Simulation summary

cubic vanadium nitride (100)/413 MAX phase AlTi4N3(0001) stack by r2SCAN+rVV10 → work of separation 4.17 J/m², shortest distance across 2.01 Å, contact potential -1.31 eV